DFT results

Crystal  Case  Method  Remark  Arrhenius parameter Ea for the rate constant from the adsorbed state at 250 °C [eV]  log10 of the prefactor of the reaction from the adsorbed state in s⁻¹ at 250 °C  log10[k(250 °C)/s⁻¹] for the adsorbed precursor state reacting  log10 of the rate constant of the reverse reaction in s⁻¹ at 250 °C  lg of the reactive collision probability at the surface at 250 °C
Ru(0001) (clean surface)  reaction IMe → C5H7N2* + H* (by C-H scission; IMe = 1,3-dimethylimidazol-2-ylidene), 1.01 nm² slab cell, gas phase at 10 Pa  transition-state theory on r2SCAN+rVV10  this method missed its lab check on sticking probabilities  0.66  14.3  8.0  4.0  0.0